Simulation summary

Crystal  Space group  Case  Theory  Remark  Result
ordered Hf0.5Zr0.5O2  No. 7  defect pair of a vacant oxygen site and scandium replacing hafnium (Va(O)–Sc(Hf)), on the O site with 2 Hf + 2 Zr neighbours at a mean 2.19 Å, net spin 1 μB at charge 0 and 0 μB at charge -1, in a metastable form at charge 0  r2SCAN  the host also self-traps holes; such values missed their lab check  emission linewidth at 0 K for hole capture by the -1 charge state 0.48 eV
monoclinic HfO2  P21/c  vacancy of O next to interstitial H, on the O site with 3 Hf neighbours at a mean 2.08 Å, net spin 1 μB at charge +2 and 0 μB at charge +1, in a metastable form at charge +2  DD-r²SCAN  one charge is never the lowest (negative U); the pair isn't bound at some charges; such values missed their lab check  luminescence band width at 0 K for capture of an electron by the defect with charge +2 0.54 eV
4H-SiC  -  defect pair of a vacant silicon site and magnesium replacing silicon (Va(Si)–Mg(Si)), on the quasi-cubic site of Si and the quasi-cubic site of Si, net spin 1 μB at charge +1 and 0 μB at charge 0  DD-r²SCAN  the spin is unsure; may be a broken-symmetry spin state; the same atoms are lower as another defect; such values missed their lab check  luminescence band width at 0 K for capture of an electron by the defect with charge +1 0.42 eV
cubic diamond (C)  -  silver on a lattice site (Ag(C)), net spin 2 μB at charge +1 and 3 μB at charge 0  r2SCAN  the spin is unsure; such values missed their lab check  luminescence band width at 0 K for capture of an electron by the defect with charge +1 0.16 eV; emission linewidth at 0 K for hole capture by the 0 charge state 0.17 eV